Q: What does r2SCAN give for Li5TiNAs2 [P4/mmm]?
A: The formation enthalpy is -0.82 eV/atom.

Task: estimate the PBE result for Pd2Ni2GeSi3 [Pm, no. 6] (-3.6% equibiaxial strain in (010)).
Answer: first-shell Si bond distance (max.) 2.797 Å and lattice strain perpendicular to the (010) planes 5.512 %

Task: estimate the r2SCAN result for HfV4C3 [P63/mmc, no. 194] (uniaxially strained by -1% along [0001]).
Answer: mean transverse strain ε_trans 0.229 %

Task: estimate the PBE result for RbTlSnF6 [P3m1, no. 156].
Answer: VRH shear modulus G 6.05 GPa, VRH Young's modulus 16.41 GPa, elastic tensor component C11 35.89 GPa, elastic tensor component C12 17.72 GPa and elastic tensor component C13 10.89 GPa

Q: What does PBEsol give for SrCaNb2O6 [Fm-3m, no. 225]?
A: The compression modulus is 191 GPa.

Q: What does PBEsol give for La2AlAs3 [P-6m2, no. 187] (external pressure of 2 GPa)?
A: The V/N is 24.7 Å3/atom.

Q: What does MACE-MPA-0 (machine-learned potential) give for Ba2BiTaO6 [I4/m, no. 87]?
A: The V/N is 16.3 Å3/atom.

Q: What does MACE-MPA-0 (machine-learned potential) give for AlN [Fm-3m, no. 225] (fixed TiN cell)?
A: The VRH shear modulus G is 122.9 GPa, the VRH Young's modulus is 285.1 GPa, the elastic tensor component C11 is 202.2 GPa, the elastic tensor component C12 is 108.7 GPa and the elastic tensor component C44 is 229.3 GPa.
When unstrained AlN (P63mc) is measured, the shear modulus is 126 GPa (ceramic, hot-pressed) and the Young's modulus is 320 GPa (ceramic, 170 W/m/K grade substrate).